DFT results

Crystal, Space group, Case, Functional, Remark, Result
HfO2, Pca21, "vacancy of O next to a vacancy of O, charge +1, spin 1/2, on the O site with 3 Hf at a mean 2.10 Å and the O site with 4 Hf at a mean 2.18 Å, about C1 symmetry, nucleus: Hf with 6 O at 2.10 to 2.21 Å, with the most spin", DFT-HSE06, the electron may be partly the host's own, integrated spin magnetization in the atom's Voronoi volume 0.214 electrons; s contribution to the site's PAW-sphere spin magnetisation 0.005 electrons; PAW-sphere p spin population of the atom 0.007 electrons; N_d↑ − N_d↓ in the atom's PAW sphere 0.065 electrons
4H-SiC, P63mc, "Ni on Si's site, 4H polytype, charge +1, spin 1/2, on the hexagonal site of Si, about Cs symmetry, nucleus: Ni with 4 C at 1.92 to 1.94 Å, part of the defect and with the most spin", PBEsol on HSE06 geometries, -, integrated spin magnetization in the atom's Voronoi volume 0.419 electrons
diamond cubic silicon, Fd-3m, "Zn–F complex (Zn_Si–F_i), charge +1, spin 1, about Cs symmetry, nucleus: Si with 3 Si at 2.32 to 2.34 Å and 1 Zn at 2.44 Å, with the most spin", DD-PBE0 on HSE06 geometries, the ground state is unsure; not fully relaxed; sensitive to the k-mesh, integrated spin magnetization in the atom's Voronoi volume 0.215 electrons
α-quartz SiO2, P3221, "Zr on Si's site next to a vacancy of Si, charge -1, spin 1/2, about C1 symmetry, nucleus: Si with 4 O at 1.59 to 1.71 Å, 2.43 Å from the atom with the most spin", DFT-HSE06, -, integrated spin magnetization in the atom's Voronoi volume 0.004 electrons; s contribution to the site's PAW-sphere spin magnetisation -0.001 electrons; PAW-sphere p spin population of the atom -0.001 electrons; N_d↑ − N_d↓ in the atom's PAW sphere 0.002 electrons